Task: estimate the r²SCAN+U result for Bi1 O6 V2 (P-1).
Answer: elastic tensor component C24 11.6 GPa, elastic tensor component C25 15.3 GPa, elastic tensor component C26 -15.6 GPa, elastic tensor component C34 12.3 GPa, elastic tensor component C35 -24.0 GPa and elastic tensor component C36 -17.1 GPa

Q: What does DFT (r2SCAN) give for Mo4 V1 (C2/m)?
A: The elastic tensor component C44 is 126 GPa, the elastic tensor component C55 is 140 GPa, the elastic tensor component C66 is 121 GPa, the elastic tensor component C15 is 18.6 GPa, the elastic tensor component C25 is -32.7 GPa and the elastic tensor component C35 is 13.1 GPa.

Task: estimate the DFT (r2SCAN) result for In1 Mg1 Pt1 Sc1 (F-43m).
Answer: elastic tensor component C11 114 GPa, elastic tensor component C12 91.7 GPa and elastic tensor component C44 57.0 GPa

Q: What does DFT (r2SCAN) give for Ba1 Mg1 Sn1 (Pnma)?
A: The elastic tensor component C44 is 35.3 GPa, the elastic tensor component C55 is 24.0 GPa and the elastic tensor component C66 is 30.8 GPa.

Task: estimate the DFT (r2SCAN) result for Hf4 N5 (I4/m).
Answer: elastic tensor component C16 -19.4 GPa

Q: What does DFT (r2SCAN) give for Cr2 P1 (P-62m)?
A: The elastic tensor component C11 is 239 GPa, the elastic tensor component C12 is 67.9 GPa, the elastic tensor component C13 is 47.0 GPa, the elastic tensor component C33 is 170 GPa and the elastic tensor component C44 is 71.1 GPa.

Task: estimate the r²SCAN+U result for CoFeF6 (P-1).
Answer: elastic tensor component C45 -5.0 GPa, elastic tensor component C46 -2.6 GPa and elastic tensor component C56 -16.1 GPa

Task: estimate the r²SCAN+U result for Cr1 F4 Mn1 (P21/c).
Answer: elastic tensor component C44 32.4 GPa, elastic tensor component C55 24.5 GPa, elastic tensor component C66 63.3 GPa, elastic tensor component C15 14.2 GPa, elastic tensor component C25 -3.1 GPa and elastic tensor component C35 17.7 GPa